Fe7Ge4 in P-6m2
functional: DFT (r2SCAN)
density of states at the Fermi energy: 0.46 per eV per atom